Compound, Space group, Method, Result
MgTiPd6, P4/mmm, r²SCAN, main component Vzz of the EFG tensor at Mg 0.23 ×10²¹ V/m²; EFG asymmetry parameter η at the Mg site 0.00; magnitude of the Mg quadrupole coupling constant 1.09 MHz; highest nuclear quadrupole resonance frequency of magnesium 0.326 MHz; main component Vzz of the EFG tensor at Ti -0.42 ×10²¹ V/m²; EFG asymmetry parameter η at the Ti site 0.00
Sc4ZrCo5, P4/mmm, r²SCAN, main component Vzz of the EFG tensor at Zr 0.81 ×10²¹ V/m²; EFG asymmetry parameter η at the Zr site 0.00; magnitude of the Zr quadrupole coupling constant 3.45 MHz; highest nuclear quadrupole resonance frequency of zirconium 1.04 MHz